GaTi3N2 (P63/mmc), dilute Ir solute by DFT-r2SCAN → heat of solution of Ir -0.54 eV, heat of solution of Ir at saturation 0.80 eV, change of volume by one atom of Ir -0.7 Å³